Calculated properties

tetragonal TiPbO3 (P4mm), zinc substituting for lead; r²SCAN; dNN(Zn–O) at q = +1: 1.89 angstrom; off-center displacement of Zn (charge state +1): 1.21 angstrom; dNN(Zn–O) at q = 0: 2.00 angstrom; off-center displacement of Zn (charge state 0): 0.94 angstrom
rhombohedral YOF (R-3m), Zn on Y's site; DD-RSH-CAM (remark: this charge state isn't settled); dNN(Zn–O) at q = +3: 1.94 angstrom; off-center displacement of Zn (charge state +3): 0.69 angstrom; dNN(Zn–O) at q = +2: 2.01 angstrom; off-center displacement of Zn (charge state +2): 0.67 angstrom; dNN(Zn–O) at q = +1: 2.00 angstrom; off-center displacement of Zn (charge state +1): 0.50 angstrom
α-BeO, zinc substituting for beryllium; DD-RSH-CAM; dNN(Zn–O) at q = -2: 1.96 angstrom; off-center displacement of Zn (charge state -2): 0.14 angstrom
rock-salt MgO, interstitial zinc; HSE06; dNN(Zn–O) at q = +2: 1.86 angstrom; dNN(Zn–O) at q = +1: 1.91 angstrom; dNN(Zn–O) at q = 0: 1.97 angstrom
monoclinic ZrO2 (P21/c), zinc substituting for zirconium; HSE06 (remark: this charge state isn't settled); dNN(Zn–O) at q = +2: 1.96 angstrom; off-center displacement of Zn (charge state +2): 0.81 angstrom; dNN(Zn–O) at q = +1: 2.01 angstrom; off-center displacement of Zn (charge state +1): 0.54 angstrom; dNN(Zn–O) at q = 0: 2.00 angstrom; off-center displacement of Zn (charge state 0): 0.31 angstrom
anatase (TiO2), zinc substituting for titanium; HSE06 (remark: this charge state isn't settled); dNN(Zn–O) at q = +4: 1.87 angstrom; off-center displacement of Zn (charge state +4): 0.38 angstrom; dNN(Zn–O) at q = +3: 1.89 angstrom; off-center displacement of Zn (charge state +3): 0.31 angstrom; dNN(Zn–O) at q = +1: 1.87 angstrom; off-center displacement of Zn (charge state +1): 0.58 angstrom
B-Ta2O5, interstitial zinc; DD-RSH-CAM; dNN(Zn–O) at q = +2: 1.93 angstrom; dNN(Zn–O) at q = +1: 1.92 angstrom
Dy2O3 (Ia-3), interstitial Zn; HSE06; dNN(Zn–O) at q = +2: 1.90 angstrom; dNN(Zn–O) at q = 0: 1.94 angstrom; dNN(Zn–O) at q = -1: 2.04 angstrom; dNN(Zn–O) at q = -2: 2.06 angstrom
bixbyite In2O3, zinc substituting for indium, 24d site, 6-fold O coordination, mean distance 2.19 Å; r²SCAN; dNN(Zn–O) at q = +2: 1.99 angstrom; off-center displacement of Zn (charge state +2): 0.31 angstrom; dNN(Zn–O) at q = +1: 2.05 angstrom; off-center displacement of Zn (charge state +1): 0.28 angstrom; dNN(Zn–O) at q = 0: 2.02 angstrom; off-center displacement of Zn (charge state 0): 0.03 angstrom
hexagonal La2O3 (P-3m1), zinc substituting for lanthanum; r²SCAN (remark: this charge state isn't settled); dNN(Zn–O) at q = +2: 1.94 angstrom; off-center displacement of Zn (charge state +2): 0.59 angstrom
Pb2ZrTiO6 (R3m), Zn on Pb's site, on the 3a site with 9 O neighbours at a mean 2.77 Å; r²SCAN (remark: this charge state isn't settled); dNN(Zn–O) at q = -2: 2.85 angstrom; off-center displacement of Zn (charge state -2): 0.27 angstrom
hexagonal GeO2, zinc substituting for germanium; r²SCAN; dNN(Zn–O) at q = -1: 1.86 angstrom; off-center displacement of Zn (charge state -1): 0.04 angstrom; dNN(Zn–O) at q = -2: 1.92 angstrom; off-center displacement of Zn (charge state -2): 0.15 angstrom
HfSiO4 (I41/amd), interstitial Zn; r²SCAN (remark: this charge state isn't settled); dNN(Zn–O) at q = -4: 1.88 angstrom
triclinic ordered Hf0.5Zr0.5O2 (P-1), zinc substituting for zirconium, atomically ordered alloy; r²SCAN; dNN(Zn–O) at q = 0: 2.00 angstrom; off-center displacement of Zn (charge state 0): 0.30 angstrom; dNN(Zn–O) at q = -1: 2.00 angstrom; off-center displacement of Zn (charge state -1): 0.22 angstrom
cubic Y2O3 (Ia-3), zinc substituting for yttrium, 24d site, 6-fold O coordination, mean distance 2.28 Å; DD-RSH-CAM (remark: this charge state isn't settled); dNN(Zn–O) at q = +3: 1.96 angstrom; off-center displacement of Zn (charge state +3): 0.65 angstrom
beta-Ga2O3 (C2/m), zinc substituting for gallium, 4i lattice site, nearest-neighbour shell of 4 O atoms, mean separation 1.85 Å; DD-RSH-CAM; dNN(Zn–O) at q = +1: 1.85 angstrom; off-center displacement of Zn (charge state +1): 0.24 angstrom; dNN(Zn–O) at q = 0: 1.89 angstrom; off-center displacement of Zn (charge state 0): 0.16 angstrom; dNN(Zn–O) at q = -1: 1.92 angstrom; off-center displacement of Zn (charge state -1): 0.01 angstrom
LiNbO3-type TaLiO3, zinc substituting for tantalum; DD-RSH-CAM (remark: this charge state isn't settled); dNN(Zn–O) at q = -3: 2.02 angstrom; off-center displacement of Zn (charge state -3): 0.03 angstrom
tetragonal perovskite TiBaO3, zinc substituting for barium; HSE06 (remark: the perfect host is probably unstable at 0 K); dNN(Zn–O) at q = 0: 2.02 angstrom; off-center displacement of Zn (charge state 0): 1.17 angstrom
α-quartz SiO2, interstitial zinc; HSE06; dNN(Zn–O) at q = +2: 1.97 angstrom; dNN(Zn–O) at q = +1: 2.18 angstrom; dNN(Zn–O) at q = 0: 2.16 angstrom; dNN(Zn–Si) at q = -2: 2.32 angstrom
zircon-type ZrSiO4, zinc substituting for zirconium; HSE06; dNN(Zn–O) at q = 0: 2.00 angstrom; off-center displacement of Zn (charge state 0): 0.35 angstrom; dNN(Zn–O) at q = -2: 2.14 angstrom; off-center displacement of Zn (charge state -2): 0.00 angstrom
ferroelectric NbLiO3 (R3c), zinc substituting for niobium; HSE06; dNN(Zn–O) at q = +3: 1.84 angstrom; off-center displacement of Zn (charge state +3): 1.55 angstrom; dNN(Zn–O) at q = +2: 1.85 angstrom; off-center displacement of Zn (charge state +2): 1.09 angstrom; dNN(Zn–O) at q = +1: 1.90 angstrom; off-center displacement of Zn (charge state +1): 0.69 angstrom
sapphire (Al2O3), interstitial zinc; r²SCAN; dNN(Zn–O) at q = +2: 1.99 angstrom; dNN(Zn–O) at q = 0: 1.99 angstrom; dNN(Zn–O) at q = -2: 2.00 angstrom